Computed values

CoLa2RhSr2 in C2/m, superlattice with 2/2 periodicity by r2SCAN → avg. distance from Co to its 2 NNs 2.516 Å, avg. distance from Rh to its 2 NNs 2.833 Å